Simulation summary

At the CCSD(T)//PBE0-D3(BJ) level, the gas-phase reaction TaCl3(OiPr)2 → TaCl3(OiPr) + OiPr (remark: not checked against measurements) shows a bond dissociation enthalpy, ΔH_298 of 430.2 kJ mol⁻¹.
According to PBE0-D3(BJ), the gas-phase reaction AuMe(CNMe) → AuMe + CNMe (CNMe: methyl isocyanide) (remark: this method missed its lab check) has a bond dissociation enthalpy, ΔH_298 of 180.1 kJ mol⁻¹ and a reaction entropy at 298 K and 1 bar of 141 J/(mol K).
At the ωB97M-V//PBE0-D3(BJ) level, the gas-phase reaction Hf(OMe)3(OEt) → Hf(OMe)3 + OEt (remark: not checked against measurements) shows a bond dissociation enthalpy, ΔH_298 of 483.4 kJ mol⁻¹, a Gibbs energy change on reaction at 298 K and 1 bar of 421 kJ mol⁻¹, a Gibbs energy change on reaction at 500 K and 1 bar of 375 kJ mol⁻¹ and a Gibbs energy change on reaction at 700 K and 1 bar of 329 kJ mol⁻¹.
According to CCSD(T)//PBE0-D3(BJ), the gas-phase reaction Mg(acac)2(AsH3) → Mg(acac)2 + AsH3 (acac: acetylacetonato) (remark: not checked against measurements; a ligand is only loosely held) has a bond dissociation enthalpy, ΔH_298 of 12.3 kJ mol⁻¹.
At the CCSD(T)//PBE0-D3(BJ) level, the gas-phase reaction TeH(NEtMe) → TeH + NEtMe (remark: not checked against measurements; spin-orbit coupling is treated only roughly) shows a bond dissociation enthalpy, ΔH_298 of 171.4 kJ mol⁻¹.
At the r2SCAN-D4//PBE0-D3(BJ) level, the gas-phase reaction ReCp(CO)2(thf) → ReCp(CO)(thf) + CO (thf: tetrahydrofuran) (remark: not checked against measurements) shows a bond dissociation enthalpy, ΔH_298 of 281.8 kJ mol⁻¹.
At the ωB97M(2)//PBE0-D3(BJ) level, the gas-phase reaction InH2 → InH + H (remark: not checked against measurements) shows a bond dissociation enthalpy, ΔH_298 of 143.4 kJ mol⁻¹.
At the PBE0-D3(BJ) level, the gas-phase reaction AlMeCl2(CO) → AlMeCl2 + CO (remark: this method missed its lab check) shows a bond dissociation enthalpy, ΔH_298 of 43.8 kJ mol⁻¹ and a reaction entropy at 298 K and 1 bar of 134 J/(mol K).
At the ωB97M(2)//PBE0-D3(BJ) level, the gas-phase reaction Al(nBu)Cl2 → AlCl2 + nBu (remark: not checked against measurements) shows a bond dissociation enthalpy, ΔH_298 of 340.0 kJ mol⁻¹.
According to ωB97M(2)//PBE0-D3(BJ), the gas-phase reaction GeMe3(Me-amd) → GeMe3 + Me-amd (Me-amd: N,N'-dimethylacetamidinato) (remark: not checked against measurements) has a bond dissociation enthalpy, ΔH_298 of 339.0 kJ mol⁻¹.
According to r2SCAN-D4//PBE0-D3(BJ), the gas-phase reaction TaEtF4 → TaEtF3 + F has a bond dissociation enthalpy, ΔH_298 of 597.9 kJ mol⁻¹.
At the ωB97M-V//PBE0-D3(BJ) level, the gas-phase reaction TeMe(NMe2) → TeMe + NMe2 (remark: not checked against measurements; spin-orbit coupling is treated only roughly) shows a bond dissociation enthalpy, ΔH_298 of 165.1 kJ mol⁻¹, a Gibbs energy change on reaction at 298 K and 1 bar of 114 kJ mol⁻¹, a Gibbs energy change on reaction at 500 K and 1 bar of 78 kJ mol⁻¹ and a Gibbs energy change on reaction at 700 K and 1 bar of 44 kJ mol⁻¹.
According to ωB97M-V//PBE0-D3(BJ), the gas-phase reaction MoF5(NHtBu) → MoF5 + NHtBu (remark: not checked against measurements; unsure, as CCSD(T) disagrees) has a bond dissociation enthalpy, ΔH_298 of 194.0 kJ mol⁻¹, a Gibbs energy change on reaction at 298 K and 1 bar of 131 kJ mol⁻¹, a Gibbs energy change on reaction at 500 K and 1 bar of 87 kJ mol⁻¹ and a Gibbs energy change on reaction at 700 K and 1 bar of 44 kJ mol⁻¹.
According to CCSD(T)//PBE0-D3(BJ), the gas-phase reaction Ge(allyl)Me3 → GeMe3 + allyl (remark: not checked against measurements; the program warned about an electronic state) has a bond dissociation enthalpy, ΔH_298 of 280.3 kJ mol⁻¹.
At the ωB97M-V//PBE0-D3(BJ) level, the gas-phase reaction Fe(dmp)2 → Fe(dmp) + dmp (dmp: 3-dimethylaminopropyl) (remark: not checked against measurements; a ground state's spin is unsure; spin-contaminated) shows a bond dissociation enthalpy, ΔH_298 of 327.8 kJ mol⁻¹, a Gibbs energy change on reaction at 298 K and 1 bar of 262 kJ mol⁻¹, a Gibbs energy change on reaction at 500 K and 1 bar of 215 kJ mol⁻¹ and a Gibbs energy change on reaction at 700 K and 1 bar of 168 kJ mol⁻¹.
According to ωB97M(2)//PBE0-D3(BJ), the gas-phase reaction Fe(acac)3 → Fe(acac)2 + acac (acac: acetylacetonato) (remark: not checked against measurements; a ground state's spin is unsure) has a bond dissociation enthalpy, ΔH_298 of 206.5 kJ mol⁻¹.
According to ωB97M(2)//PBE0-D3(BJ), the gas-phase reaction AlMe(OMe)2 → Al(OMe)2 + Me (remark: not checked against measurements) has a bond dissociation enthalpy, ΔH_298 of 355.4 kJ mol⁻¹.
According to CCSD(T)//PBE0-D3(BJ), the gas-phase reaction MoH6 → MoH5 + H (remark: not checked against measurements) has a bond dissociation enthalpy, ΔH_298 of 263.9 kJ mol⁻¹.
According to ωB97M(2)//PBE0-D3(BJ), the gas-phase reaction NiCl2(PMe3)2 → NiCl(PMe3)2 + Cl (remark: a ground state's spin is unsure) has a bond dissociation enthalpy, ΔH_298 of 352.5 kJ mol⁻¹.
At the r2SCAN-D4//PBE0-D3(BJ) level, the gas-phase reaction Rh(C5Me5)(cod) → Rh(cod) + C5Me5 (cod: 1,5-cyclooctadiene) (remark: not checked against measurements) shows a bond dissociation enthalpy, ΔH_298 of 371.4 kJ mol⁻¹.
At the r2SCAN-D4//PBE0-D3(BJ) level, the gas-phase reaction W(CO)3 → W(CO)2 + CO (remark: this method missed its lab check) shows a bond dissociation enthalpy, ΔH_298 of 290.9 kJ mol⁻¹.
According to r2SCAN-D4//PBE0-D3(BJ), the gas-phase reaction GaCl3(NH2Me) → GaCl3 + MeNH2 (remark: this method missed its lab check) has a bond dissociation enthalpy, ΔH_298 of 148.0 kJ mol⁻¹.
At the r2SCAN-D4//PBE0-D3(BJ) level, the gas-phase reaction AlMe2(OtBu) → AlMe(OtBu) + Me (remark: not checked against measurements) shows a bond dissociation enthalpy, ΔH_298 of 318.4 kJ mol⁻¹.
According to ωB97M(2)//PBE0-D3(BJ), the gas-phase reaction SnMe2 → SnMe + Me (remark: spin-orbit coupling is treated only roughly) has a bond dissociation enthalpy, ΔH_298 of 234.1 kJ mol⁻¹.